Within DD-PBE0 on HSE06 geometries, C on O's site next to Si on Al's site in α-Al2O3 [R-3c] (charge +2, spin 1/2, about C1 symmetry, nucleus: O with 1 Si at 1.78 Å and 3 Al at 1.86 to 2.13 Å, 2.63 Å from the atom with the most spin) is found to have a ¹⁷O A_iso of -10.7 MHz, a ¹⁷O anisotropic hfi parameter (A∥ − a)/2 of -4.35 MHz and a Voronoi spin population of the atom of 0.024 electrons.